{"compound": "ordered NbAs₀.₅P₀.₅", "space_group": "Cm, No. 8", "method": "PBEsol+SOC", "mean density of states in a window of roughly ±0.4 eV centred on EF [states/eV per atom]": 0.289}
{"compound": "SnSeTe", "space_group": "P3̄m1, No. 164", "method": "r2SCAN+D3(BJ)", "mean density of states in a window of roughly ±0.4 eV centred on EF [states/eV per atom]": 0.434}
{"compound": "UOsGa₅", "space_group": "P4/mmm, No. 123", "method": "GGA-PBEsol", "mean density of states in a window of roughly ±0.4 eV centred on EF [states/eV per atom]": 0.804, "maximum spin magnetic moment on a single atom [μB]": 1.574}
{"compound": "Ba₃Au₂Zn₂P₄", "space_group": "P3̄m1, No. 164", "method": "v2-sregTM", "mean density of states in a window of roughly ±0.4 eV centred on EF [states/eV per atom]": 0.182}
{"compound": "Hf₄MoGa", "space_group": "P4/mcc, No. 124", "method": "GGA-PBEsol", "mean density of states in a window of roughly ±0.4 eV centred on EF [states/eV per atom]": 0.932}
{"compound": "H₂VO₃", "space_group": "C2/c, No. 15", "system": "in the ferromagnetic phase", "method": "LDA", "mean density of states in a window of roughly ±0.4 eV centred on EF [states/eV per atom]": 0.223, "spin polarisation of the electronic states near the Fermi level [%]": 96.81, "maximum spin magnetic moment on a single atom [μB]": 0.995}
{"compound": "TaNb₂Co₈Al", "space_group": "R3m, No. 160", "system": "non-spin-polarized", "method": "r²SCAN", "mean density of states in a window of roughly ±0.4 eV centred on EF [states/eV per atom]": 1.243}
{"compound": "LuScSe₂", "space_group": "P3̄m1, No. 164", "method": "GGA-PBEsol", "mean density of states in a window of roughly ±0.4 eV centred on EF [states/eV per atom]": 0.408}